Calculated properties

r2SCAN+rVV10 gives the reaction Hf(NMe2)4 → C8H23HfN4* + H* (by C-H scission; Hf(NMe2)4 = tetrakis(dimethylamido)hafnium) at a full inhibitor layer of iodoethane (bound by EtI → C2H4* + I* + ½ H2; 2.7 per nm²) on clean W(110) surface (1.48 nm² supercell) (remark: not checked against measurements; the inhibitors move aside, over an unknown barrier) an apparent barrier (transition state vs. separated reactants) of 0.50 eV, a surface reaction barrier starting from the adsorbed state of 1.32 eV, a ΔE‡ shift of the TS level by the inhibitor (inhibited − uninhibited, best site on each) of 4.12 eV and an adsorbed-product state energy with respect to the isolated reactants of -0.16 eV.
r2SCAN-D4//ωB97X-D3(BJ) predicts that the gas-phase dissociation MeSH → CH2SH + H (parent molecule: methanethiol) (remark: not checked against measurements) has a BDE(0 K) of 3.80 eV.
PBEsol + harmonic transition-state theory on rescaled r2SCAN geometries and vibrations predicts that S migration by the interstitial mechanism in NiSi in Pnma (at rest S takes a site of Ni and pushes that atom out, in the fastest direction, along [010], under 1 bar each of H2S and H2, as if the solution stayed dilute and no compound formed) (remark: not checked against measurements; the small cell strains the saddle, raising its energy; the barrier within one plane is at rougher settings; one saddle of the network is mostly a move of host atoms, with an assumed prefactor; an unconverged hop may be higher; a lower path may have been missed) has a base-10 logarithm of the permeability in atoms per meter per second at 100 °C of -45.5, a base-10 logarithm of the permeability in atoms per meter per second at 400 °C of -16.7 and a base-10 logarithm of the permeability in atoms per meter per second at 800 °C of -3.2.
r2SCAN on r2SCAN+rVV10 geometries gives reacted MoO2Cl2 (split into Cl2MoO (on H and Si) and O (on Si)) on fully H-covered Si(111) (one terminal H per top Si) (adsorption density 0.87 nm⁻²) (remark: other products may be lower) a change in vacuum level on adsorption (after minus before) of 1.28 eV.
scalar-relativistic Hartree-Fock predicts that an isolated Fe⁰–Ba⁰ atom pair (lowest electronic state found, relative to the separated-atom limit) (remark: not checked against measurements) has an E_int at R = 1.3 Å of 45.24 eV, an E_int at R = 1.4 Å of 31.11 eV, an E_int at R = 1.5 Å of 22.15 eV, an E_int at R = 1.6 Å of 16.45 eV, an E_int at R = 1.8 Å of 9.687 eV and an E_int at R = 2 Å of 6.088 eV.
B2GP-PLYP-D3(BJ)//ωB97X-D3(BJ) gives the gas-phase dissociative ionization e⁻ + InH2(NHtBu) → InH(NHtBu) + H⁺ + 2 e⁻ (remark: not checked against measurements) a reaction threshold energy from thermochemistry at 0 K of 16.53 eV.
r2SCAN predicts that an O atom (bonded to 2 In and 1 Zn; 3.47 Å from the defect) at interstitial H (charge -1; as H on metal; nearest metals Zn at 1.6 Å, Zn at 1.7 Å, Zn at 3.0 Å, Ga at 3.1 Å and Zn at 3.2 Å) in amorphous InGaZnO4 (remark: not checked against measurements; a learned potential made the glass; usually not the lowest form at this charge; without the cell's charged background, about 0.2 eV higher per unit of positive charge; with the core hole its sign may differ) has a ΔEB(O 1s, initial state) with respect to the pristine-film O average of -0.58 eV and an O 1s binding energy shift without final-state effects, relative to the same atom in the absence of the defect of -0.08 eV.
ωB97M-V//r2SCAN+rVV10 gives the reaction [C6H13S]* + HfCp(NMe2)3 → NMe2* + [C6H13S]Hf(C5H5)(NMe2)2 (HfCp(NMe2)3 = (cyclopentadienyl)tris(dimethylamido)hafnium) at a full inhibitor layer of hexanethiol (bound by HexSH + OH* → C6H13S* + H2O; 4.2 per nm²), less one molecule per cell, on amorphous HfO₂ surface with an OH density of 6.7 nm⁻² (1.19 nm² supercell) (remark: not checked against measurements; from a constrained structure, not a true saddle; one patch of a glass that a learned potential made) an apparent barrier (transition state vs. separated reactants) of 0.28 eV and a surface reaction barrier starting from the adsorbed state of 1.36 eV.
PBE0-D3(BJ)//ωB97X-D3(BJ) predicts that the gas-phase dissociative electron attachment e⁻ + SeH(SiH3) → SeH⁻ + SiH3 (remark: not checked against measurements) has a reaction threshold energy from thermochemistry at 0 K of 1.09 eV.
r2SCAN predicts that the Σ9 (221) twin boundary in B20 CoSi (remark: not checked against measurements; r2SCAN probably overstates its magnetism) has a work of separation relative to the crystal's relaxed free surfaces of 3.36 J/m^2.
HSE06+rVV10 on r2SCAN+rVV10 geometries gives single Pb atom on freestanding pristine monolayer 1T-TiS₂ (remark: not checked against measurements) an Eb for penetration through the sheet, from the landing site of 4.85 eV.
optB88-vdW//rev-vdW-DF2 gives TiBr₄* + AlI₂* -> AlBrI₂* + TiBr₃* on γ-TiAl(110) with Al termination (remark: this method puts whole depositions too far uphill) an energy change of the surface reaction, each species adsorbed on its own of 0.26 eV.